compound  symmetry  system  method  remark  result
Si(OH)₃-NH₂ + HF reaction in water (Si–N bond breaking, silicon nitride cluster model)  -  4 further explicit waters, etchant at 1 mol/L, associative path  LC-ωPBE-D3(BJ)/SMD//B3LYP-D4  this method missed its lab check; ωB97M-V's Si-N barriers are far below those from measured etch rates  Gibbs free energy barrier at 25 °C (largest rise from the reactants or any preceding minimum) 22.8 kJ/mol; base-10 logarithm of the per-bond Eyring rate in s⁻¹ at 25 °C and an etchant concentration of 1 mol L⁻¹ 8.8
Cl interstitial defect in amorphous InGaZnO₄, cooling rate = 270 K/ps  -  at a site where it rests at charge -1 as a chloride ion, with Cl bonded to In at 2.53 Å, In at 2.71 Å, Fermi level at the conduction band minimum, against ½Cl2  r2SCAN  a learned potential made the glass; not checked against measurements; one site in one model  E_f (q = -1) -1.89 eV
Si(100)-(2×1), with one OH and one H on each dimer, and every OH on the same side of the row  -  band of the antisymmetric Hf-Cl stretch of Cl bonded to Hf (one mode per cell) at the reacting site after the step O-H* + O-HfCl3* → (O)2HfCl2* + HCl (earlier: HfCl4 binds at O-H and loses Cl as HCl), 1.2 nm² cell  PBEsol  not checked against measurements; the product may have lower forms  IR intensity per cell with the field normal to the surface 15 km/mol
dissociation of adsorbed MoOF₄ into adsorbed MoOF₃ and F on CO-precovered Mo(110) (10.7 CO per nm²)  -  1.12 nm² cell  harmonic transition-state theory on optB88-vdW//rev-vdW-DF2  the same calculation in rev-vdW-DF2 missed its lab check on clean surfaces' barriers; any barrier to entering the layer is left out; may be too fast, as any rise to the separated fragments isn't counted  log10 of the probability of reaction per impinging gas molecule at 300 °C, provided the layer does not block it -0.2
Rh(hfac)(ads) → Rh(CF₃C(O)CC(CF₃)O)(ads) + H(ads) on Rh(100)  -  hfac: hexafluoroacetylacetonate  harmonic transition-state theory on optB88-vdW//rev-vdW-DF2  the same calculation in rev-vdW-DF2 missed its lab check on barriers; a bond is so stretched that an adsorbate may be little more than its pieces; a ligand is bound by another atom than usual; the barrier may be far too high, as the path may not begin at the reactant's lowest pose  lg(k_rev/s⁻¹) at 300 °C, site-normalised, unit coverages 4.3
solid Sc(C5HMe4)3 (C5HMe4 has SMILES Cc1c(C)c(C)[cH-]c1C)  -  molecular crystal, space group R-3, 2 formula units per primitive cell, hypothetical packing copied from the Lu analogue  rev-vdW-DF2  this method missed its lab check on differences between like compounds; probably too high, as the crystal has no thermal expansion or disorder  sublimation entropy ΔS_sub at 298 K and 1 bar 240 J/(mol K)
tetragonal SrTiO3  I4/mcm  Tc on Ti's site, charge +3, atom: Ti with 6 O at 1.93 to 2.00 Å, 5.5 Å from the defect  r2SCAN ΔSCF  such values missed their lab check, which had only other elements  Ti 2p binding energy shift with respect to the pristine bulk 0.10 eV; initial-state Ti 2p binding-energy shift with respect to the pristine crystal 0.08 eV; final-state term of the Ti 2p CLS (referenced to the defect-free bulk) 0.02 eV
corundum (aluminium oxide)  -  (Hf_Al + Hf_Al) complex, charge -1, spin 1/2, about Ci symmetry, nucleus: Al with 6 O at 1.84 to 2.00 Å, 2.91 Å from the atom with the most spin, mean of 2 alike  HSE06  -  ²⁷Al quadrupolar coupling constant 2.73 MHz; asymmetry parameter η 0.16; Voronoi spin population of the atom 0.003 electrons; spin-up minus spin-down s occupation in the atom's PAW sphere 0.001 electrons; integrated d spin density inside the atomic PAW sphere 0.001 electrons
gas-phase proton-transfer reaction SiH₂Cl₂ + CH₃SH → SiHCl₂SCH₃ + H₂  -  -  transition-state theory with Eckart tunneling on r2SCAN-D4//ωB97X-D3(BJ)  the same calculation in ωB97M-V missed its lab check on rates  log10 k at 100 °C (high-pressure limit, k in cm³ molecule⁻¹ s⁻¹) -35.0; log10 k at 200 °C (high-pressure limit, k in cm³ molecule⁻¹ s⁻¹) -30.8; log10 k at 300 °C (high-pressure limit, k in cm³ molecule⁻¹ s⁻¹) -27.9; log10 k at 400 °C (high-pressure limit, k in cm³ molecule⁻¹ s⁻¹) -25.8
porous organosilicate glass (SiCOH) with two methyl groups to three Si (modelled as Si27C18O45H54)  -  reaction Si-CH3 + H2S → Si-SH + CH4 of one molecule with one Si-CH3 bond, at one 1.84 Å bond picked for a low product, with the attacked Si bonded to 3 O and 1 C, and the leaving C to 3 H and 1 Si at angles of 109°, 111° and 113° to the bond  rev-vdW-DF2 on r2SCAN+rVV10 geometries  not checked against measurements; the glass is a bond-switching model  initial-state energy (molecule next to the bond) referenced to the free gas and the bare glass -0.31 eV
ordered In₀.₅Ga₀.₅As  -  In recoil, CuAu-ordered zinc blende structure, bonded to 4 As, 144-atom cell at 0 K, kicked along [-0.48 -0.73 1], 14° from pointing at a bonded neighbour, on a line that passes 0.6 Å from the As atom 2.5 Å ahead, one trajectory after a recoil of 10.9 eV  PBEsol on r2SCAN geometries  not checked against measurements  max. PE over trajectory frames (perfect lattice taken as zero) 7.77 eV
elementary step SiHCl₃* → SiHCl₂* + Cl* on the Si-terminated ZrSi₂(021) surface, axes c < a < b  -  -  harmonic transition-state theory on rev-vdW-DF2  this method missed its lab check on barriers; the saddle is mainly another motion than the bond's breaking  decadic logarithm of the forward rate coefficient in s⁻¹ at 200 °C 9.0; decadic logarithm of the forward rate coefficient in s⁻¹ at 300 °C 9.5; decadic logarithm of the forward rate coefficient in s⁻¹ at 400 °C 9.9; lg(k_rev/s⁻¹) at 300 °C, site-normalised, unit coverages -3.7; log10 of the reactive sticking coefficient at 300 °C -3.3